We ran rev-vdW-DF2 on the Al/Co-terminated (110) face of CoAl with one fluorine atom substituted at a top-layer aluminum site (F relaxes off the site) (remark: this method missed its lab check on pure metals) and found that its substitution energy ΔE_sub (F source: HF gas minus 0.5 H2, Al sink: solid Al) is 1.93 eV and its E_segr from a like site at 4.1 Å depth to this site (negative if exothermic) is -3.35 eV. When an O atom (bonded to 2 In and 1 Ga; 2.93 Å from the defect) at an O vacancy holding one H (charge -1; as H on metal; the missing O was bonded to 1 In and 2 Ga; nearest metals Ga at 1.9 Å, Ga at 2.0 Å, In at 2.2 Å, In at 3.1 Å and Ga at 3.2 Å) in non-crystalline In-Ga oxide of metal composition In:Ga = 1:1 is calculated with LAK on r²SCAN geometries (remark: such values missed their lab check; a learned potential made the glass; it may ionize in a larger cell; metals trap two of the electrons, and in HSE06 such forms are almost never as stable as charge +1; the sign means little, as η is near 1), the ¹⁷O quadrupolar coupling constant C_Q is -5.43 MHz.